Within r2SCAN+rVV10, ordered Cs0.25Rb0.75Cl in Pm-3m, #221 is found to have a Cs 5p electron count per atom (filled states) of 6.0, a centroid of the occupied Cs 5p PDOS (E_VBM = 0) of -5.61 eV, a Rb 4p electron count per atom (filled states) of 6.0, a centroid of the occupied Rb 4p PDOS (E_VBM = 0) of -8.50 eV, a Cl 3p electron count per atom (filled states) of 5.8 and a centroid of the occupied Cl 3p PDOS (E_VBM = 0) of -0.49 eV. the lanthanum bismuth selenide La4Bi3Se in P2/c, #13 was studied in r2SCAN+rVV10, where its La 5d electron count per atom (filled states) equals 2.0, its La 4f electron count per atom (filled states) equals 0.2, its barycentre of the filled part of the La 4f band referenced to the Fermi energy equals -1.84 eV, its Bi 6s electron count per atom (filled states) equals 1.6, its barycentre of the filled part of the Bi 6s band referenced to the Fermi energy equals -10.76 eV and its Bi 6p electron count per atom (filled states) equals 3.7. Ce2CuGe6 in Amm2 was studied in r²SCAN, where its Ge 4s electron count per atom (filled states) equals 1.4, its barycentre of the filled part of the Ge 4s band referenced to the Fermi energy equals -8.52 eV, its Ge 4p electron count per atom (filled states) equals 2.6 and its barycentre of the filled part of the Ge 4p band referenced to the Fermi energy equals -3.09 eV. Within r²SCAN, MnIn12 intermetallic in Im-3, #204 is found to have a Mn 3d electron count per atom (filled states) of 5.5, a barycentre of the filled part of the Mn 3d band referenced to the Fermi energy of -3.40 eV, an In 5s electron count per atom (filled states) of 1.2, a barycentre of the filled part of the In 5s band referenced to the Fermi energy of -4.84 eV, an In 5p electron count per atom (filled states) of 1.8 and a barycentre of the filled part of the In 5p band referenced to the Fermi energy of -3.58 eV. C10H16MoN6 in P-1, #2 was studied in r2SCAN+rVV10, where its Mo 4d electron count per atom (filled states) equals 4.7, its centroid of the occupied Mo 4d PDOS (E_VBM = 0) equals -2.80 eV, its C 2p electron count per atom (filled states) equals 2.5, its centroid of the occupied C 2p PDOS (E_VBM = 0) equals -7.55 eV, its N 2p electron count per atom (filled states) equals 3.4 and its centroid of the occupied N 2p PDOS (E_VBM = 0) equals -5.71 eV. Mg2SbN in R-3m, #166 was studied in r²SCAN, where its Sb 5s electron count per atom (filled states) equals 1.9, its barycentre of the filled part of the Sb 5s band referenced to the Fermi energy equals -8.99 eV, its Sb 5p electron count per atom (filled states) equals 3.7, its barycentre of the filled part of the Sb 5p band referenced to the Fermi energy equals -2.77 eV, its N 2p electron count per atom (filled states) equals 5.1 and its barycentre of the filled part of the N 2p band referenced to the Fermi energy equals -2.29 eV. Within r²SCAN, gamma-TiH in P4_2/mmc, #131 is found to have a Ti 3d electron count per atom (filled states) of 3.0, a barycentre of the filled part of the Ti 3d band referenced to the Fermi energy of -1.72 eV, a H 1s electron count per atom (filled states) of 1.2 and a barycentre of the filled part of the H 1s band referenced to the Fermi energy of -6.35 eV. the thallium plutonium vanadium chloride TlPuVCl6 in P-31c, #163 was studied in r2SCAN+U, where its Tl 6s electron count per atom (filled states) equals 2.0, its centroid of the occupied Tl 6s PDOS (E_VBM = 0) equals -4.24 eV, its Tl 6p electron count per atom (filled states) equals 0.6, its Pu 6d electron count per atom (filled states) equals 1.7, its Pu 5f electron count per atom (filled states) equals 5.2 and its centroid of the occupied Pu 5f PDOS (E_VBM = 0) equals -1.06 eV. Within r²SCAN, the nickel indium phosphide Ni2InP in Pmmn, #59 is found to have a P 3p electron count per atom (filled states) of 3.7 and a barycentre of the filled part of the P 3p band referenced to the Fermi energy of -5.10 eV. Within r2SCAN+U, Bi2CuPtO6 in P21/c is found to have a Bi 6s electron count per atom (filled states) of 1.8, a centroid of the occupied Bi 6s PDOS (E_VBM = 0) of -8.93 eV, a Bi 6p electron count per atom (filled states) of 1.3, a centroid of the occupied Bi 6p PDOS (E_VBM = 0) of -4.15 eV, a Cu 3d electron count per atom (filled states) of 9.2 and a centroid of the occupied Cu 3d PDOS (E_VBM = 0) of -4.07 eV. La2MgCo in P4/mmm was studied in r²SCAN, where its La 5d electron count per atom (filled states) equals 2.6, its barycentre of the filled part of the La 5d band referenced to the Fermi energy equals -1.61 eV, its La 4f electron count per atom (filled states) equals 0.2, its barycentre of the filled part of the La 4f band referenced to the Fermi energy equals -1.10 eV, its Co 3d electron count per atom (filled states) equals 7.7 and its barycentre of the filled part of the Co 3d band referenced to the Fermi energy equals -2.00 eV. (C4N2S6F4)(AsF6)2 in P-1, #2 was studied in r2SCAN+rVV10, where its N 2p electron count per atom (filled states) equals 3.2, its centroid of the occupied N 2p PDOS (E_VBM = 0) equals -4.54 eV, its S 3p electron count per atom (filled states) equals 3.4, its centroid of the occupied S 3p PDOS (E_VBM = 0) equals -4.26 eV, its F 2p electron count per atom (filled states) equals 5.4 and its centroid of the occupied F 2p PDOS (E_VBM = 0) equals -4.82 eV. Hf4Al3 intermetallic in P6/mmm, #191 was studied in r²SCAN, where its Hf 5d electron count per atom (filled states) equals 3.0, its barycentre of the filled part of the Hf 5d band referenced to the Fermi energy equals -1.62 eV, its Al 3p electron count per atom (filled states) equals 2.4 and its barycentre of the filled part of the Al 3p band referenced to the Fermi energy equals -3.16 eV. Within r2SCAN+rVV10, C11H11Br2N2Sb in P2_1/m, #11 is found to have a N 2p electron count per atom (filled states) of 3.4, a centroid of the occupied N 2p PDOS (E_VBM = 0) of -5.20 eV, a H 1s electron count per atom (filled states) of 0.7, a centroid of the occupied H 1s PDOS (E_VBM = 0) of -5.83 eV, a C 2p electron count per atom (filled states) of 2.8 and a centroid of the occupied C 2p PDOS (E_VBM = 0) of -5.22 eV. Ba2SiSe4 in P2_1/m, #11 was studied in r2SCAN+rVV10, where its Ba 5p electron count per atom (filled states) equals 6.0, its centroid of the occupied Ba 5p PDOS (E_VBM = 0) equals -12.42 eV, its Si 3p electron count per atom (filled states) equals 2.3, its Se 4p electron count per atom (filled states) equals 5.0 and its centroid of the occupied Se 4p PDOS (E_VBM = 0) equals -1.75 eV. YZnIn intermetallic in P6_3mc, #186 was studied in r²SCAN, where its Y 4d electron count per atom (filled states) equals 2.3, its barycentre of the filled part of the Y 4d band referenced to the Fermi energy equals -2.14 eV, its Zn 3d electron count per atom (filled states) equals 9.9, its barycentre of the filled part of the Zn 3d band referenced to the Fermi energy equals -7.48 eV, its In 5s electron count per atom (filled states) equals 1.3 and its barycentre of the filled part of the In 5s band referenced to the Fermi energy equals -6.07 eV.